Simulation summary

formula & space group & system & theory & remark & formation energy [eV] \\
\hline
TiMoSeTe3 & P3m1, #156 & neutral Ti vacancy defect, 24-atom supercell, referenced to the pure elements & DFT (LDA) & doubtful: it includes the strain energy of another functional's geometry & 3.65 \\